First-principles data

| compound | space group | functional | net moment [μB per atom] |
|---|---|---|---|
| Ga4GeSe4 | I-4 | r²SCANh | 0.00 |
| Ga3Ru4Nb | Im-3m, cubic | DFT-r2SCAN | 0.00 |
| MgSi2C2 | R-3m, rhombohedral | DFT-r2SCAN | 0.00 |
| BeNb5Si2 | I4/mcm, tetragonal | DFT-r2SCAN | 0.00 |
| HgAg2GeS4 | I-4, tetragonal | r²SCAN+rVV10 | 0.00 |
| AlGaGeSiAs2 | P3m1, trigonal | r²SCAN+rVV10 | 0.00 |
| NaN | Pnma, orthorhombic | DFT-r2SCAN | 0.00 |
| ZrNbWO10As | P42, tetragonal | r²SCAN+rVV10 | 0.00 |